Compound, Symmetry, Case, Theory, Remark, Result
transition state of the gas-phase silylation Cu(dmap)2 + SiH4 → Cu(SiH3)(dmap) + Hdmap, -, "doublet path; Hdmap: 1-dimethylamino-2-propanol, dmap: 1-dimethylamino-2-propoxide", ωB97X-D3(BJ), -, bond-forming H···O distance 1.16 Å; Mayer bond order (MBO) of the H–O bond being formed 0.47
the reaction WCl5* + AlH3* → AlH3Cl* + WCl4* on W(110), -, -, RPBE//rev-vdW-DF2, this method puts whole depositions too far uphill, "energy change of the surface reaction, each species adsorbed on its own -1.00 eV"
clean Mo(110), -, "surface Mo atom (bonded to 10 Mo, and to N of the adsorbate; 0.1 Å above the adsorbate-free surface's top heavy atom) beside intact adsorbed HNMe2, areal coverage of 0.89 per square nanometer", PBEsol ΔSCF on r²SCAN+rVV10 geometries, "its lab check passed, but had no case like this", Mo 3d5/2 core-electron binding energy (CEBE) from E_F on a scale anchored to one measured line 227.81 eV; Mo 3d5/2 core-level shift with respect to the substrate line -0.08 eV
Rh3Si4, "Pnma, #62", -, rev-vdW-DF2, -, formation energy -0.7 eV/atom
CH3CH(CH3)NC(CH3)NC(CH3)CH3 adsorbed on the Co/Si-terminated CoSi(100) surface, -, -, detailed balance with unit sticking on r²SCAN+rVV10//rev-vdW-DF2, the same calculation in rev-vdW-DF2 missed its lab check on binding energies; the slab's lower magnetic state isn't used, log10 k_des(200 °C) in s⁻¹ -10.4; log10 k_des(300 °C) in s⁻¹ -4.9; log10 k_des(400 °C) in s⁻¹ -1.0
reaction Al(N(CH3)3)* → Al* + N(CH3)3* on Rh(111) precovered with 11.9 AlF per nm², -, slab cell with a surface area of 1.01 nm², RPBE//rev-vdW-DF2, "the layer rearranges into a higher form than its reference, and a lower one may exist; the search may have missed a lower arrangement of the layer; only an estimate, as no saddle converged; it binds differently on the clean surface; the top lies below the separated reactants or products", "ΔE_a,app (covered − clean), with gas-phase reference states 2.71 eV"
"indium gallium oxide (amorphous, 1 In per 1 Ga)", -, "Ga atom (bonded to 5 O at 1.88 to 2.13 Å), sample 1, generated by quenching, no defect introduced", HSE06 on r²SCAN geometries, such values missed their lab check; a learned potential made the glass, ⁷¹Ga quadrupole coupling C_Q (eQV_zz/h) 13.0 MHz
IrHCl2 + H⁺ dissociation channel of isolated IrH2Cl2⁺, -, -, ωB97M-V//ωB97X-D3(BJ), not checked against measurements, energy change on dissociation at 0 K 6.72 eV
Zn-Si co-doped wurtzite AlN with 12.5% Zn and 12.5% Si on the cation sites, -, "fully relaxed Al36Zn6Si6N48 supercell, one special quasi-random structure", HSE06, this method missed its lab check, calculated VBM–CBM gap (counting any defect levels) 4.1 eV
an interstitial O2 molecule in amorphous In-Ga-Zn oxide (In:Ga:Zn = 3:1:2), -, "at a site beside a void where it rests at charge 0 as a triplet O2 molecule, with O bonded to no metal, and O bonded to no metal", r2SCAN, "a learned potential made the glass; not checked against measurements, and a related check on crystals missed; one site in one model; in a larger cell the conduction band may take its electrons", effective correlation energy U 0.41 eV
dissociation of FeOBr2 into FeBr2 and O in the gas phase, -, -, B2GP-PLYP-D3(BJ)//ωB97X-D3(BJ), not checked against measurements; spin-contaminated, energy required to break the bond at T = 0 K 1.41 eV
clean Cu(111), -, "reaction Ru(EtCp)2 → C14H17Ru* + H* (by C-H scission; Ru(EtCp)2 = bis(ethylcyclopentadienyl)ruthenium) at a full inhibitor layer of diethyl sulfide (bound by Et2S → C4H9S* + ½ H2; 2.7 per nm²), less one molecule per cell,, surface cell area 1.48 nm², p = 10 Pa", transition-state theory on optB88-vdW//r²SCAN+rVV10, "not checked against measurements; assumes that the H is carried off; the inhibitors move aside, over an unknown barrier; with estimated vibrations", "log10(net TOF / s⁻¹) at 150 °C, without competing reactions -4.6; log10(net TOF / s⁻¹) at 250 °C, without competing reactions -3.8; log10(net TOF / s⁻¹) at 350 °C, without competing reactions -3.2"
rutile TiO2 with 1 Be for Ti and 2 interstitial H in 16 formula units, -, "lowest arrangement found, stress-free, space group P1, the ideal rutile cell's axes a ≤ b", PBEsol, the same calculation in PBEsol on the r2SCAN+rVV10 structure missed its lab check; the rutile cell is partly reconstructed; the rutile cell can't hold a distortion that may lower it, aa component of the electronic dielectric tensor 6.60; high-frequency relative permittivity ε_∞ in the b direction 6.67; ε_∞ along c 7.80
ZnO (P63mc) with Ta on 2.08% of the Zn sites (8.8×10²⁰ cm⁻³), -, "periodic array of neutral dopants, at the undoped r2SCAN lattice, site symmetry 3m, no spin-orbit coupling", HSE06 on r²SCAN geometries, not checked against measurements; its carriers are neither clearly free nor bound; the conduction band edge is ill-defined, shift of the lowest split CBM level upon doping -0.996 eV; spectral weight of the lowest level of the split conduction band edge 38 %; shift with doping of the next-to-lowest level of the split conduction band minimum (CBM) 0.524 eV; spectral weight of the second-lowest level of the split conduction band edge 57 %
first intermediate in the aqueous oxidation of the Ge-Si bond of Ge(SiH3)(OH)2-SiH3 (a cluster model of SiGe) by H2O2 with NH3, -, "3 further explicit waters, etchant at 1 mol/L, its parts already together, multistep oxidation; at this point: with the bond whole", B3LYP-D4/C-PCM, -, r(Ge–Si_leaving) 2.776 Å
otherwise H-passivated Si(110) surface, -, "reaction In(CH3)3(g) → In(CH3)2* + CH3* (dissociative adsorption) at two bonded surface atoms (bare Si and bare Si), in-plane supercell area 1.25 nm²", HSE06-D3(BJ)//r²SCAN+rVV10 with a ωB97M-V cluster correction, not checked against measurements, "adsorption energy before reaction (negative if bound) -0.87 eV; reaction energy ΔE, separated reactants → product -3.29 eV"
an isolated pair of neutral Zr and Rh atoms, -, "lowest electronic state found, classical scattering by the repulsive part of the potential, by centre-of-mass energy", scalar-relativistic MP2, "not checked against measurements; far from CCSD(T), as second order isn't enough", transport cross section at 100 eV 4.39 Å²; transport cross section at 300 eV 2.98 Å²; transport cross section at 1000 eV 1.76 Å²; transport cross section at 3000 eV 0.929 Å²
MoO2Cl2 on an initially clean (110) surface of GaAs, -, "non-dissociative adsorption, θ = 0.74 nm⁻²", rev-vdW-DF2//r²SCAN+rVV10, the same calculation in r2SCAN+rVV10 missed its lab check, adsorbate binding energy E_b (more negative = stronger binding) -1.21 eV
amorphous In-Ga-Zn oxide (In:Ga:Zn = 1:2:1), -, "O atom (bonded to 1 In, 1 Ga and 2 Zn; 3.42 Å from the defect) at interstitial H (charge -1; as H on metal; nearest metals Zn at 1.5 Å, Ga at 2.1 Å, In at 3.3 Å, Zn at 3.4 Å and Ga at 3.5 Å)", HSE06 on r²SCAN geometries, such values missed their lab check; a learned potential made the glass; usually not the lowest form at this charge; includes a lasting rearrangement of the glass, ¹⁷O quadrupole coupling constant (C_Q) 3.06 MHz
"bare Ru(10-10) following oxygen adsorption, 8.7 × 10¹⁴ cm⁻² O added", -, "removal of one surface atom as RuO4(g), 0.92 nm² slab cell", rev-vdW-DF2//r²SCAN+rVV10, not checked against measurements; an upper bound; r2SCAN+rVV10's magnetism here may be an artefact, "minimum removal energy over the sites sampled, any ligands coming from the surface 8.58 eV"
Ge, "P6_3/mmc, #194", "Ge-site Al substitution at the I3 (T2) fault lying in the (0001) plane, charge q = -1, vs. the same site in the bulk crystal", PBEsol on rescaled r²SCAN geometries (VASP), not checked against measurements, segregation energy in a hexagonally stacked layer 1.2 Å from the fault centre 0.004 eV; site energy at 2.1 Å from the fault center (cubic stacking) 0.000 eV; segregation energy in a hexagonally stacked layer 5.3 Å from the fault centre 0.000 eV
Si-N cleavage reaction in silicon nitride wet etching by aqueous NH2O⁻ (model cluster Si(NHSiH3)2F-NHSiH3), -, "3 additional explicit water molecules, 1 M etchant, associative mechanism", ωB97M-V/C-PCM//B3LYP-D4, "this method missed its lab check; in ωB97M-V/SMD it lies below a neighboring minimum, so is no barrier from that side", ΔG(separated reactants → TS2) at 25 °C (H transfer) 16.9 kJ mol⁻¹
Ta, "Im-3m, #229", "suspended (100)-oriented film, 0.66 nm in thickness,, 4-atomic-layer-thick film", r2SCAN, -, N(E_F) 0.788 states/(eV atom)
amorphous In-Ga-Zn oxide (In:Ga:Zn = 4:2:3), -, "O atom (bonded to 1 In, 1 Ga and 1 Zn; 3.74 Å from the defect) at an O vacancy (charge +2; the missing O was bonded to 1 Ga and 2 Zn; nearest metals Zn at 2.0 Å, Ga at 2.1 Å, Zn at 2.3 Å, In at 3.5 Å and Ga at 3.6 Å)", HSE06 on r²SCAN geometries, "such values missed their lab check; a learned potential made the glass; the sign means little, as η is near 1", ¹⁷O quadrupole coupling constant (C_Q) 5.07 MHz
the reaction cyclo[CH(O)CHCHCHCHCH]* → C6H6* + O* on Ir(111), -, -, optB88-vdW//rev-vdW-DF2, the same calculation in rev-vdW-DF2 missed its lab check, activation energy (E_a) relative to the adsorbed reactant state 1.23 eV
polar orthorhombic (Pca21) Hf0.5Zr0.5O2 with Sc on 12.5% of the cation sites and compensating vacancies on 3.12% of the O sites, -, "single-domain (111) epitaxial film at 0% in-plane biaxial strain, single Hf14Zr14Sc4O62 SQS, 1 ∥ long axis, 3 ∥ polarization defined relative to the fluorite phase", PBEsol, not checked against measurements, C11 315 GPa; C22 379 GPa; C33 389 GPa; C23 129 GPa; C13 103 GPa; C12 135 GPa
dissociation of LaBr3 into LaBr2 and Br in the gas phase, -, -, ωB97M-V//ωB97X-D3(BJ), not checked against measurements, energy required to break the bond at T = 0 K 4.69 eV
"monoclinic (P21/c) HfO2 with Ce on 12.5% of the cation sites, with the dopants filling adjacent cation planes in turn, normal to the polar phase's a axis", -, "stress-free, Hf28Ce4O64 cell", HSE06 on r²SCAN+rVV10 geometries, not checked against measurements, calculated VBM–CBM gap (counting any defect levels) 3.9 eV
amorphous InGaZnO4 of low density (5.53 g/cm³), -, "O atom (neighbours Ga at 1.84 Å (which has 4 O), In at 2.16 Å (6 O), Zn at 2.19 Å (5 O), In at 2.32 Å (6 O)), defect-free, quenched sample 2, 1 eV broadening, energy scale calibrated to ZnO's measured peak", LAK with a full core hole on r²SCAN geometries, such values missed their lab check; a learned potential made the glass, O K-edge absorption threshold (taken at a cross-section of 0.25 Mb) 531.90 eV; O K-edge XAS centroid (528–548 eV) 538.12 eV; O K-edge XAS peak position (1st of 2 peaks) 534.8 eV; O K-edge NEXAFS peak energy (2nd peak out of 2) 537.7 eV
the reaction MoO(OH)N* → MoON* + OH* on Mo/N-terminated β-Mo2N(001), -, -, r²SCAN+rVV10//rev-vdW-DF2, the same calculation in rev-vdW-DF2 missed its lab check, activation energy (E_a) relative to the adsorbed reactant state 1.09 eV
amorphous 1:3:2 indium-gallium-zinc oxide, -, "Zn atom (bonded to 4 O at 1.90 to 2.04 Å), sample 5, generated by quenching, no defect introduced", LAK on r²SCAN geometries, "such values missed their lab check; a learned potential made the glass; the sign means little, as η is near 1", ⁶⁷Zn quadrupole coupling C_Q (eQV_zz/h) 21.0 MHz
the aqueous cleavage of the Si-O bond of Si(OPO(OH)2)(OSiH3)2-OSiH3 (a cluster model of SiO2) by HF, -, "3 further explicit waters, etchant at 1 mol/L, associative path", PBE0-D3(BJ)/SMD//B3LYP-D4, this method missed its lab check; the change with temperature is unreliable, log10 of the Eyring rate constant per bond (s⁻¹) at 80 °C and 1 M etchant 6.2